Calculated properties

NaTiV₂O₆ in Cm
functional: rev-vdW-DF2
magnetization M: 0.30 μ_B/atom